DFT results

compound, symmetry, system, method, remark, E_f [eV/atom]
ZrTiCrC, P-6m2, -, RPA@PBEsol, doubtful: it includes the strain energy of another functional's geometry, -0.11
ordered InGaTe1.5Se1.5, Cm, -, r2SCAN, doubtful: it includes the strain energy of another functional's geometry, -0.52
ordered KPbAs0.5Sb0.25P0.25, Cm, -, LDA, doubtful: it includes the strain energy of another functional's geometry, -0.31
Ga2AlP3, Cm, Cm order with 39% unlike pairs, r2SCAN, -, -0.59